First-principles data

When Ti2IrSi2 (space group C2/m) is calculated with DFT-PBEsol, the minimum optical phonon frequency ω_min at the Γ point (imaginary modes negative) is 110.4 cm-1.

We ran DFT-HSE06 on a (112̄0) slab of AcGaF₆ (space group R3̄m) (t_film = 10.7 Å) and found that its calculated band gap Eg is 8.4 eV.

We ran N12 on HgGa₂Se₂Te₂ (space group C2) and found that its calculated largest Eg near the Fermi energy is 0.685 eV and its calculated HOMO-LUMO energy gap ΔEHL is 0.685 eV.

When Li₂Ta₅NbO₁₆ (space group Pc) is calculated with DFT-PBEsol, the average electronic part of the relative permittivity is 5.219 and the directionally averaged long-wavelength refractive index is 2.284.

We ran GAM on Ag₃PSe₄ (space group Pmn2₁) (remark: doubtful: this method may have relaxed the cell to another structure than the given one) and found that its calculated largest Eg near the Fermi energy is 0.461 eV and its calculated HOMO-LUMO energy gap ΔEHL is 0.461 eV.

We ran DFT-r2SCAN on Au₂Cu₂SnBi (space group I4mm) and found that its D(E) averaged from about 0.2 eV below to about 0.2 eV above EF is 0.301 states/eV per atom.

When a neutral Cu interstitial in AuSnSb (space group F-43m) (24-atom cell) is calculated with DFT-r2SCAN, the D(E) averaged from about 0.4 eV below to about 0.4 eV above EF is 0.349 states/eV per atom.

When Li replacing Cu in Ca₂CuO₃ (space group Immm) (1/5 substitution) is calculated with DFT-r2SCAN, the unit-cell edge length a is 3.245 angstrom, the b lattice parameter is 3.740 angstrom, the lattice constant c is 12.17 angstrom, the mean dopant–neighbour distance over the 4 closest atoms is 1.965 angstrom and the atomic volume change ΔΩ/Ω0 is -0.668 %.

When a neutral Sr monovacancy in SrRuP (space group P4/nmm) (supercell size: 24 atoms, reference: pure elements) is calculated with optB88-vdW, the ΔEf is 2.4 eV.

When a neutral Ta-on-Nb antisite in TaNbSi3C5 (space group P3m1) (40-atom cell) is calculated with DFT-PBEsol, the D(E) averaged from about 0.4 eV below to about 0.4 eV above EF is 0.333 states/eV per atom.

We ran MVS on the (100) surface of CaCoNiGe2 (space group I-4m2) (7.9 Å film) and found that its E_vac − EF is 4.2 eV.

We ran r²SCAN+D3(BJ)-ATM+SOC on Rb replacing K in C14 Laves phase KAg₂ (1/12 substitution) (remark: doubtful: it includes the strain energy of another functional's geometry) and found that its substitutional energy is 0.2 eV.

When FeCoNi3 (space group Cmcm) is calculated with SevenNet-l3i5 (machine-learned potential), the ΔHf is -0.1 eV per atom.

We ran DFT (LDA) on a (112̄0) slab of GePbC (space group P3̄m1) (t_film = 3.9 Å) (remark: doubtful: it includes the strain energy of another functional's geometry) and found that its γ_surf is 0.9 J/m².

When a (100) film of BaGaAlTe4 (about 8 Å thick (on the ordered crystal's own axes), with Se for the outermost Te) is calculated with DFT-HSE06, the calculated band gap Eg is 2.8 eV.

When MnRu₄Ge₃ (space group I4/mmm) is calculated with PBEsol+DMFT, the largest persistent d-electron local moment in the paramagnet is 3.383 μB and the highest instantaneous on-site magnetic moment of the d electrons is 3.587 μB.